DFT results

Task: estimate the PBE result for a nanosheet of SnHfS<sub>2</sub>Te<sub>2</sub>.
Answer: a-axis lattice constant 3.813 Å, cell parameter along the b axis 6.752 Å, mean nearest-neighbour distance 2.677 Å, out-of-plane distance between the outermost atoms 3.797 Å and average nearest-neighbor distance around S (CN = 3) 2.617 Å

Q: What does rev-vdW-DF2 give for GaBS<sub>2</sub> (No. 187) (under -1.2% of biaxial strain in the (0001) plane (on the ordered crystal's own axes))?
A: The a-axis lattice constant is 3.247 Å and the cell parameter along the c axis is 14.82 Å.